{"formula": "MoNbS3Se", "sg": "Cm", "case": "Bi replacing Se (next to 3 Mo), 1 in 6", "xc": "r2SCAN+D3(BJ)", "near-Fermi-level density of states (DOS, window half-width ≈ 0.4 eV) [states/eV per atom]": 0.369, "electron spin polarization in an energy window around EF [%]": -1.41, "largest atomic spin magnetic moment [μB]": 0.268}
{"formula": "ε-TaN", "sg": "P-62m", "case": "Ca replacing Ta (3-fold site), 1 in 18", "xc": "hybrid DFT (HSE06)", "near-Fermi-level density of states (DOS, window half-width ≈ 0.4 eV) [states/eV per atom]": 0.130}
{"formula": "ZnZr3P", "sg": "Cmcm", "xc": "hybrid DFT (HSE06)", "near-Fermi-level density of states (DOS, window half-width ≈ 0.4 eV) [states/eV per atom]": 0.575}
{"formula": "Pd3Ca2Si", "sg": "R-3m", "xc": "r2SCAN+rVV10", "near-Fermi-level density of states (DOS, window half-width ≈ 0.4 eV) [states/eV per atom]": 0.342}
{"formula": "NbTa2ZrN4", "sg": "P-6m2", "case": "neutral N vacancy (next to 3 Nb and 3 Ta), 32-atom cell", "xc": "r2SCAN+D3(BJ)-ATM", "near-Fermi-level density of states (DOS, window half-width ≈ 0.4 eV) [states/eV per atom]": 0.334}
{"formula": "BaZn2GeSi", "sg": "I4mm", "case": "neutral Si-on-Zn antisite, 25-atom cell", "xc": "DFT (PBEsol)", "near-Fermi-level density of states (DOS, window half-width ≈ 0.4 eV) [states/eV per atom]": 0.305}
{"formula": "Y3ScO", "sg": "R-3m", "xc": "OFR2", "near-Fermi-level density of states (DOS, window half-width ≈ 0.4 eV) [states/eV per atom]": 1.227}
{"formula": "Ca2Ir2O7", "sg": "I41/amd", "case": "S substituting for O (next to 2 Ir), 1 in 28", "xc": "SCAN+rVV10", "near-Fermi-level density of states (DOS, window half-width ≈ 0.4 eV) [states/eV per atom]": 0.665}